DFT results

crystal	system	theory	remark	log10(rate on oxidised W / rate on SiO2) at 150 °C	log10(rate on oxidised W / rate on SiO2) at 250 °C	log10(rate on oxidised W / rate on SiO2) at 350 °C
W native oxide (a-WO3 model, OH coverage 4.1 nm⁻²) versus a-SiO2 (OH coverage 4.1 nm⁻²)	initial uptake of tricarbonyl(trimethylenemethane)ruthenium after the inhibitor trimethoxy(propyl)silane (100 Pa; a full layer wherever it stays), partial pressure of the precursor: 10 Pa	transition-state theory on optB88-vdW//r2SCAN+rVV10 (no better than guessing on published processes)	r2SCAN+rVV10 missed its lab check on sticking probabilities; first steps on ideal surfaces, not a film's selectivity; one patch of a glass that a learned potential made; the reference surface relaxed to a lower form; the slab has a lower form; this approach missed its lab check on selectivity; uptake on oxidised W is rough	-10.0	3.4	3.0